Computed values

| Formula | Space group | Method | Remark | Result |
|---|---|---|---|---|
| Zr4NS5 | C2/m | r2SCAN meta-GGA | - | Zr 4d contribution to N(E_F) in states per eV per Zr atom 0.48; N 2p contribution to N(E_F) in states per eV per N atom 0.032; S 3p contribution to N(E_F) in states per eV per S atom 0.10 |
| UHSeBr | R3m | HSE06 hybrid DFT | - | theoretical band-gap energy 2.02 eV |
| Tl2CaBr4 | Pbam | r2SCAN + SOC | - | spin splitting of the valence band 0.00 meV; valence-band linear Rashba/Dresselhaus spin-splitting coefficient 0.00 eV Å; energy separation of the spin-split conduction bands 0.00 meV; spin-splitting parameter α of the conduction band 0.00 eV Å |
| Mn2Co2IrPtGa2 | P-4m2 | r2SCAN meta-GGA | - | bulk resistivity times mean free path along the axis where the product is largest 16.6 ×10⁻¹⁶ Ω m²; spin polarization of the current 68 % |
| Na3USn2Te6 | C2/m | HSE06 hybrid DFT | HSE06's gap comes out well under the semilocal one, so its electrons may have settled in another state | theoretical band-gap energy 0.00 eV |
| TiCu6Al6 | Immm | r2SCAN meta-GGA | - | slope of ln(magnetic moment) vs. ln(volume) 1.88; modulus of hydrostatic compression 135 GPa |
| Ba3As2O | Pbam | r2SCAN+rVV10 | - | enthalpy of formation -1.85 eV per atom |
| Sc3Pd2AuIn3 | P-62m | r2SCAN meta-GGA | - | DOS at the Fermi level 0.42 per eV per atom |
| La4P2SeBr | P2/m | r2SCAN+rVV10 | - | CIELAB lightness 43; CIELAB red-green coordinate a* -4; CIELAB b* -18; metric chroma C*_ab 18 |
| Ba3Pd20O40 | Cm | r2SCAN meta-GGA | - | Ba 5d contribution to N(E_F) in states per eV per Ba atom 0.063; Pd 4d contribution to N(E_F) in states per eV per Pd atom 0.43; O 2p contribution to N(E_F) in states per eV per O atom 0.19 |
| Y3Mg3Zn2Ga | P-62m | r2SCAN meta-GGA | - | enthalpy of formation -0.38 eV per atom |
| NbCrCo | Imma | r2SCAN meta-GGA | - | absorptive part of the interband relative permittivity at 3 eV 23; absorptive part of the interband relative permittivity at 5 eV 11 |
| Y4Pt3Au | Pmm2 | r2SCAN meta-GGA | - | stiffness coefficient c44 44.3 GPa; stiffness coefficient c55 24.4 GPa; stiffness coefficient c66 42.9 GPa |
| GdPt2Sn | P6_3/mmc | r2SCAN meta-GGA | - | absorptive part of the interband relative permittivity at 3 eV 10; absorptive part of the interband relative permittivity at 5 eV 9.5 |
| Sr2Pd3Ge5 | Ibam | r2SCAN meta-GGA | - | absorptive part of the interband relative permittivity at 3 eV 8.3; absorptive part of the interband relative permittivity at 5 eV 7.5 |
| Rb2SeI2Br4 | I4/m | HSE06 hybrid DFT | - | theoretical direct band gap 2.22 eV; theoretical band gap in the presence of spin-orbit coupling 1.77 eV; theoretical SOC-corrected minimum direct gap 2.00 eV |